Calculated properties

Ni3C (space group P6_322, #182) by vdW-DF-cx (remark: doubtful: it includes the strain energy of another functional's geometry) => ΔE relative to R-3c 1.92 meV/atom
Ga2AlCo2 (space group P-3m1, #164) by DFT (PBEsol) => density of states N(E) averaged over approximately E_F ± 0.2 eV 0.800 states/eV per atom, arithmetic mean of the Voigt and Reuss shear moduli 76.84 GPa, Young's modulus E in the Hill approximation 197.6 GPa, elastic constant C11 256.0 GPa, elastic constant C12 108.1 GPa, elastic constant C13 78.65 GPa